Simulation summary

carbon dioxide (CO$_{2}$) (Pbcn, #60), at 1.5 GPa / rVV10 (remark: doubtful: two programs disagree under rVV10) / harmonic mean of the directional hole effective masses: 2.514 m_e
Ca$_{2}$NiGa$_{3}$Al$_{4}$ (P$\bar{4}$m2, #115) / PET-OMat-S (machine-learned potential) / ΔH$_{f}$: -0.34 eV per atom
ZrTl2 (I41/amd) / DFT-r2SCAN / mass density: 11.73 g/cm^3 / average nearest-neighbor distance: 3.094 angstrom / a: 4.469 angstrom / c-axis length: 28.36 angstrom / ⟨d⟩ from the Tl site to its 12 NNs: 3.223 angstrom
ZrMo$_{2}$Se$_{4}$Te$_{2}$ (Cm, #8), +3% isotropic strain within the (010) plane / r2SCAN+rVV10 / calculated band gap: 0.00 eV
C$_{5}$H$_{4}$N$_{2}$O$_{3}$S$_{2}$ (P$\bar{1}$, #2) / r2SCAN+D3(BJ) (remark: doubtful: the cell isn't fully relaxed) / harmonic mean of the directional hole effective masses: 1.847 m_e
Ta$_{3}$Au$_{2}$ (I4/mmm, #139) / DFT-r2SCAN / a: 3.382 angstrom / c-axis length: 15.38 angstrom / mass density: 17.68 g/cm^3 / average nearest-neighbor distance: 2.831 angstrom
Si$_{2}$S$_{3}$Se (P1, #1), ordered variant in P1 / HSE06+D3 / calculated band gap: 3.73 eV
C$_{10}$H$_{10}$Br$_{2}$N$_{2}$Pd (C2/m, #12), -1% isotropic strain within the (100) plane / DFT-HSE06 / calculated band gap: 3.46 eV
YVO4 (I41/amd) / DFT-r2SCAN / m$_{e}$*: 1.19 m_e
CdZn$_{3}$O$_{4}$ (P$\bar{4}$m2, #115), -0.75% isotropic strain within the (001) plane / DFT (LDA) / strain energy E$_{s}$: 0.314 meV/atom / ⟨σ$_{∥}$⟩ (tension positive): -0.554 GPa
Mg2ZnCdO4 (C2/m) / DFT-HSE06 / calculated band gap: 3.50 eV
lithium nitrate (R-3c), +1% [1-100] uniaxial strain / DFT-PBEsol / minimum optical phonon frequency ω$_{min}$ at the Γ point (imaginary modes negative): 128.2 1/cm / orientationally averaged electronic relative permittivity ε$_{r}$,∞: 2.707 / static refractive index n(0) averaged over directions: 1.645 [measured: unstrained LiNO3 (R-3c): refractive index 1.735 (at 589 nm, in the basal plane)]
MgNbFeAl (F$\bar{4}$3m, #216) / DFT-PBEsol / m$_{e}$*: 0.33 m_e
Cd$_{3}$PbTe$_{4}$ (Pm$\bar{3}$m, #221), in the unit cell of Hg$_{3}$PbTe$_{4}$ / vdW-DF2 / electronic DOS in a window of about ±0.2 eV centered on the Fermi energy: 0.545 states/eV per atom
Fe$_{6}$In$_{2}$SnPb$_{3}$ (Imm2, #44), at 9 GPa / r2SCAN+rVV10 (remark: not the ground state) / net spin moment: 1.10 μB/atom
zinc metatitanate (ZnTiO$_{3}$) (Pnma, #62) / DFT-r2SCAN / mass density: 5.373 g/cm^3 / average nearest-neighbor distance: 1.969 angstrom / a: 5.204 angstrom / lattice parameter b: 7.506 angstrom / c-axis length: 5.103 angstrom / ⟨d⟩ from the Zn site to its 8 NNs: 2.341 angstrom [measured: ZnTiO3 (R-3): density 5.16 g/cm³]